Calculated properties

Formula, Case, Theory, Shortest Ru–Ru distance between the molecule and the surface [angstrom], Shortest distance from the molecule's C to the surface's Ru [angstrom], Height of the precursor Ru atom above the topmost heavy atom of the undisturbed layer [angstrom], net Bader charge of the adsorbed molecule [e]
clean Ru(0001), "(1-ethyl-1,4-cyclohexadiene)(ethylbenzene)ruthenium adsorbed on a full inhibitor layer of (dimethylamino)trimethylsilane (bound by SiMe3(NMe2) → SiC5H14N* + ½ H2; 1.9 per nm²), less one molecule per cell,, 1.57 nm² cell", r2SCAN+rVV10, 2.69, 2.15, -2.3, -0.71